DFT results

## Si dangling bond backed by two C and one N near the nitrided SiO2/4H-SiC(11-20) interface, 0.6 Å into the 4H-SiC from interface 1, total charge 0, reaction: Si-H + H′2 → Si-H′ + HH′
r²SCAN results
remark: one path at one site in one model; an end point may not be fully relaxed; only H's modes are counted; the same calculation in HSE06 missed its lab check
ZPE(TS) − ZPE(initial state), H isotope: -0.052 eV
ZPE correction to Ea,fwd with D in place of H: -0.037 eV
zero-point shift of the backward barrier, protium: -0.069 eV
ΔZPE of the reverse barrier with deuterium: -0.049 eV
reaction-energy shift from zero-point motion for ¹H: 0.017 eV
zero-point energy correction to the reaction energy, with deuterium: 0.012 eV